Computed values

According to PBEsol+SOC, the (0 0 1) facet of NpSb (Fm-3m) (slab thickness = 12.2 Å) has a net magnetic moment μ of 1.77 μB per atom. According to DFT-PBEsol, a (110)-oriented film of PdNi4 (~8 Å thick ({210} of the parent cubic lattice), outermost Ni replaced by Fe) has a net magnetic moment μ of 1.10 μB per atom. According to PBEsol+SOC, CsCl-type DyCd has a net magnetic moment μ of 2.29 μB per atom. According to DFT (LDA), the (10-10) facet of Fe5Sn (P-3m1) (slab thickness = 3.5 Å) has a net magnetic moment μ of 2.28 μB per atom.